At the r2SCAN+SOC level, Ca2Cu3Ga (Cm) (remark: doubtful: it includes the strain energy of another functional's geometry) shows a formation enthalpy of -0.22 eV/atom.